Computed values

Compound; Symmetry; Method; Result
Ni5Te; P-62m; DFT (r2SCAN); bulk modulus 181 GPa
Na3PaNp2S6; C2/m; DFT (r2SCAN); "mean Bader basin volume (Na) 9.4 Å³; mean Bader basin volume (Pa) 20.9 Å³; mean Bader basin volume (Np) 21.4 Å³; mean Bader basin volume (S) 32.1 Å³"
Cu2KIBr2; P21/m; hybrid DFT (HSE06); computed band gap 3.30 eV
RuI2Br; Ama2; r²SCAN+rVV10; "mean Bader charge (Ru) 0.60 e; mean Bader charge (I) -0.11 e; mean Bader charge (Br) -0.37 e"